Calculated properties

Task: estimate the DFT-PBEsol result for the (100) rutile tin(IV) oxide surface (d_slab = 11.9 Å).
Answer: valence band maximum below the vacuum level 8.05 eV
Measurements on SnO2 (P42/mnm) find an ionisation energy of 7.9 eV (valence band maximum relative to vacuum).

Q: What does DFT-PBEsol give for Si substituting for As in FeAs2 [Pnnm] (1 in 16)?
A: The lattice parameter along the a axis is 5.267 Å, the b-axis lattice constant is 5.900 Å, the c-axis length is 2.827 Å, the ⟨d⟩ from the doped site to its 4 NNs is 2.369 Å and the lattice volume change on a per-atom basis is -0.420 %.

Q: What does DFT (LDA) give for Al8C3Ge3 [Cm, No. 8]?
A: The density of electronic states g(E) within roughly 0.4 eV on either side of the Fermi level is 0.168 states/eV per atom.

Task: estimate the SCAN result for the (100) surface of D022-TiGa3 [I4/mmm] (7.6 Å film).
Answer: density of electronic states g(E) within roughly 0.2 eV on either side of the Fermi level 0.692 states/eV per atom

Q: What does r2SCAN+D3(BJ) give for a 2D sheet of W3S5Se [Cm, No. 8] (1 layer thick)?
A: The theoretical direct band gap is 1.927 eV.

Task: estimate the DFT-PBE result for the (110) MgNi surface [Pm-3m, No. 221] (d_slab = 6.4 Å).
Answer: WF 4.10 eV

Q: What does SevenNet-l3i5 (machine-learned potential) give for the (001) MnP-type chromium(III) phosphide surface (d_slab = 8.9 Å)?
A: The E_surf is 1.90 J m⁻².

Q: What does DFT (r2SCAN) give for the point defect Va_Fe[0] in alpha-bismuth iron oxide (supercell size: 40 atoms)?
A: The M_tot per cell is 2 μ_B and the maximum site-projected spin moment is 3.766 μ_B.

Q: What does DFT (r2SCAN) give for ZnIn2Te4 [I-42m]?
A: The average volume per atom is 34.5 Å³ per atom.

Task: estimate the r2SCAN+D3(BJ) result for Cu2Sn4CdCaO8 [I4mm, No. 107].
Answer: enthalpy of formation -1.35 eV/atom

Q: What does DFT-PBE give for the (110) zinc-blende carborundum surface (d_slab = 7.7 Å, hydrogen termination) (remark: doubtful: it includes the strain energy of another functional's geometry)?
A: The surface energy γ relative to the bulk crystal and gas-phase H2 is -0.162 J m⁻².

Task: estimate the DFT-PBEsol result for GaAlLa2O6 [R-3, No. 148].
Answer: average volume per atom 11.2 Å³ per atom

Task: estimate the WC result for V3Sb2 [R-3m, No. 166].
Answer: density of electronic states g(E) within roughly 0.4 eV on either side of the Fermi level 0.816 states/eV per atom

Q: What does DFT-PBEsol give for the (11-20) face of akimotoite (magnesium metasilicate) (d_slab = 9.4 Å)?
A: The E_vac − E_CBM is 2.92 eV.

Task: estimate the DFT (r2SCAN) result for the point defect Va_Pd[0] in palladium diselenide [Pa-3, No. 205] (supercell size: 24 atoms).
Answer: density of electronic states g(E) within roughly 0.4 eV on either side of the Fermi level 0.550 states/eV per atom

Task: estimate the DFT-PBE result for In substituting for Hf in HfVO4 [Cmmm] (1 in 4) (remark: doubtful: it includes the strain energy of another functional's geometry).
Answer: substitution energy E_sub 5.76 eV